Formula	Symmetry	Case	Method	Remark	Result
BaPd2AsSb	I4/mmm	[001]–[110] shear strain: +4.5%	DFT (r2SCAN)	-	average nearest-neighbor distance 2.786 angstrom; shortest Sb–X distance (X in the first shell) 2.733 angstrom; distance from Sb to its farthest first-shell neighbor 2.988 angstrom
NaCl-type GaN	-	+1.5% (110) biaxial strain, out-of-plane dimension fixed	hybrid DFT (HSE06)	-	average nearest-neighbor distance 2.120 angstrom; shortest Ga–X distance (X in the first shell) 2.120 angstrom; distance from Ga to its farthest first-shell neighbor 2.136 angstrom
Y3TiN	Pm-3m	-	DFT (PBEsol)	doubtful	average nearest-neighbor distance 2.587 angstrom; ⟨d⟩ from the Ti site to its 12 NNs 3.378 angstrom
SrAcFeO4	I4mm	↑↑↓	DFT (PBEsol)	-	average nearest-neighbor distance 2.152 angstrom